Calculated properties

Ag<sub>2</sub>VO<sub>2</sub>(AsO<sub>4</sub>) (P-1) by r²SCAN => elastic tensor component C<sub>45</sub> -6.8 GPa, elastic tensor component C<sub>46</sub> 5.9 GPa, elastic tensor component C<sub>56</sub> -5.0 GPa
Ba<sub>3</sub>SrCa<sub>2</sub>Te<sub>6</sub> (barium strontium calcium telluride) (C2/m) by r²SCAN+rVV10 => elastic tensor component C<sub>44</sub> 35.1 GPa, elastic tensor component C<sub>55</sub> 18.1 GPa, elastic tensor component C<sub>66</sub> 15.8 GPa, elastic tensor component C<sub>15</sub> 8.5 GPa, elastic tensor component C<sub>25</sub> -4.8 GPa, elastic tensor component C<sub>35</sub> -4.7 GPa
V<sub>4</sub>GaAsN<sub>2</sub> (P-6m2) by r²SCAN => elastic tensor component C<sub>11</sub> 258 GPa, elastic tensor component C<sub>12</sub> 92.7 GPa, elastic tensor component C<sub>13</sub> 96.8 GPa, elastic tensor component C<sub>33</sub> 290 GPa, elastic tensor component C<sub>44</sub> 117 GPa
intermetallic Ca<sub>2</sub>YNi<sub>4</sub>Ga<sub>2</sub> (C2/m) by r²SCAN => elastic tensor component C<sub>44</sub> 45.5 GPa, elastic tensor component C<sub>55</sub> 15.9 GPa, elastic tensor component C<sub>66</sub> 27.7 GPa, elastic tensor component C<sub>15</sub> -5.4 GPa, elastic tensor component C<sub>25</sub> 1.3 GPa, elastic tensor component C<sub>35</sub> 5.4 GPa